With HSE06 on r2SCAN geometries, we obtain for a recoiling C atom in silicon carbide (space group P6$_3$mc) (4H polytype, on one of the polytype's inequivalent sites, bonded to 4 Si, 192-atom cell at 0 K, kicked along [0.45 0.55 -1 0.12], 26° from pointing at a bonded neighbour, on a line that passes 0.8 Å from the C atom 3.0 Å ahead, one trajectory after a recoil of 51.4 eV) (remark: not checked against measurements) a stored energy E$_{stored}$ of the displacement damage after structural relaxation of 8.98 eV.

Calculations on a recoiling O atom in hafnium oxide (monoclinic baddeleyite structure, axes a < b < c, β = 99°, bonded to 3 Hf, 192-atom cell at 0 K, kicked along [0.56 1 0.7], 55° from pointing at a bonded neighbour, on a line that passes 0.8 Å from the O atom 2.7 Å ahead) with r2SCAN molecular dynamics (remark: not checked against measurements) yield a stored energy E$_{stored}$ of the relaxed displacement damage from a primary knock-on atom of 35.7 eV of 4.93 eV.

With DFT (r2SCAN), we obtain for a recoiling W atom in WSe2 (2H polytype, bonded to 6 Se, 150-atom cell at 0 K, at r2SCAN+rVV10's lattice, kicked along [-1 0.52 0.48 0.11], 36° from pointing at a bonded neighbour, on a line that passes 0.9 Å from the W atom 3.2 Å ahead, one trajectory after a recoil of 51.4 eV) (remark: not checked against measurements) a stored energy E$_{stored}$ of the displacement damage after structural relaxation of 6.86 eV.

With HSE06 on r2SCAN geometries, we obtain for a recoiling Ga atom in gallium phosphide (space group F-43m) (bonded to 4 P, 144-atom cell at 0 K, kicked along [0.27 -0.77 1], 48° from pointing at a bonded neighbour, on a line that passes 0.9 Å from the Ga atom 3.8 Å ahead, one trajectory after a recoil of 13.1 eV) (remark: not checked against measurements) a stored energy E$_{stored}$ of the displacement damage after structural relaxation of 6.54 eV.

With HSE06 on r2SCAN geometries, we obtain for a recoiling O atom in magnesium oxide (space group Fm-3m) (bonded to 6 Mg, 184-atom cell at 0 K, kicked about 3° off [211], 33° from pointing at a bonded neighbour, on a line that passes 1.1 Å from the Mg atom 1.8 Å ahead, one trajectory after a recoil of 42.8 eV) (remark: not checked against measurements) a stored energy E$_{stored}$ of the displacement damage after structural relaxation of 9.73 eV.

Calculations on a recoiling S atom in tungsten disulfide (2H polytype, bonded to 3 W, 150-atom cell at 0 K, at r2SCAN+rVV10's lattice, kicked along [-0.18 -0.82 1 0.12], 50° from pointing at a bonded neighbour, on a line that passes 0.8 Å from the W atom 3.9 Å ahead, one trajectory after a recoil of 11.9 eV) with HSE06 on r2SCAN geometries (remark: not checked against measurements) yield a stored energy E$_{stored}$ of the displacement damage after structural relaxation of 6.26 eV.

Calculations on a recoiling Sb atom in GaSb (space group F-43m) (bonded to 4 Ga, 144-atom cell at 0 K, kicked along [-0.08 -1 -0.75], 33° from pointing at a bonded neighbour, on a line that passes 0.7 Å from the Sb atom 4.3 Å ahead, one trajectory after a recoil of 17.2 eV) with DFT (r2SCAN) (remark: not checked against measurements) yield a stored energy E$_{stored}$ of the displacement damage after structural relaxation of 3.78 eV.

With RPBE on r2SCAN geometries, we obtain for a recoiling Te atom in antimony telluride (tetradymite structure, bonded to 3 Sb, 140-atom cell at 0 K, at r2SCAN+rVV10's lattice, kicked about 3° off the line of one of its bonds, towards that neighbour, 3° from pointing at a bonded neighbour, 53° from the c axis, on a line that passes 0.2 Å from the Sb atom 3.0 Å ahead, one trajectory after a recoil of 35.7 eV) (remark: not checked against measurements; may depend on the cell's size, as an interstitial ended nearer an image of its vacancy; a replacement chain ran right across the periodic cell, so a large crystal's damage may differ) a stored energy E$_{stored}$ of the displacement damage after structural relaxation of 4.26 eV.

With HSE06 on r2SCAN geometries, we obtain for a recoiling O atom in disilicon dinitride oxide (sinoite structure, axes c < b < a, bonded to 2 Si, 200-atom cell at 0 K, kicked about 3° off the line of one of its bonds, towards that neighbour, 3° from pointing at a bonded neighbour, 84° from the c axis, on a line that passes 0.1 Å from the Si atom 1.6 Å ahead, one trajectory after a recoil of 51.4 eV) (remark: not checked against measurements) a stored energy E$_{stored}$ of the displacement damage after structural relaxation of 21.34 eV.

Calculations on a recoiling S atom in molybdenum disulfide (2H polytype, bonded to 3 Mo, 150-atom cell at 0 K, at r2SCAN+rVV10's lattice, kicked about 3° off [10-10], 65° from pointing at a bonded neighbour, on a line that passes 1.4 Å from the Mo atom 3.7 Å ahead, one trajectory after a recoil of 15.7 eV) with PBEsol on r2SCAN geometries (remark: not checked against measurements) yield a stored energy E$_{stored}$ of the displacement damage after structural relaxation of 5.55 eV.

With DFT (r2SCAN), we obtain for a recoiling B atom in boron nitride (hexagonal BN structure, bonded to 3 N, 192-atom cell at 0 K, at r2SCAN+rVV10's lattice, kicked along [0.37 -1 0.63 0.62], 58° from pointing at a bonded neighbour, on a line that passes 0.6 Å from the N atom 4.1 Å ahead, one trajectory after a recoil of 39.1 eV) (remark: not checked against measurements; run without spin, though a magnetic state lies lower) a stored energy E$_{stored}$ of the displacement damage after structural relaxation of 15.92 eV.

Calculations on a recoiling N atom in silicon nitride (β-Si3N4 structure, on a threefold axis, bonded to 3 Si, 182-atom cell at 0 K, kicked about 3° off [10-10], 6° from pointing at a bonded neighbour, on a line that passes 0.2 Å from the Si atom 1.7 Å ahead) with r2SCAN molecular dynamics (remark: not checked against measurements) yield a stored energy E$_{stored}$ of the relaxed displacement damage from a primary knock-on atom of 46.9 eV of 8.60 eV and a stored energy E$_{stored}$ of the relaxed displacement damage from a primary knock-on atom of 51.4 eV of 8.60 eV.

Calculations on a recoiling In atom in ordered In$_{0.5}$Ga$_{0.5}$As (CuAu-ordered zinc blende structure, bonded to 4 As, 144-atom cell at 0 K, kicked along [1 0.68 -0.52], 62° from pointing at a bonded neighbour, on a line that passes 1.3 Å from the As atom 4.7 Å ahead, one trajectory after a recoil of 10.9 eV) with HSE06 on r2SCAN geometries (remark: not checked against measurements) yield a stored energy E$_{stored}$ of the displacement damage after structural relaxation of 5.01 eV.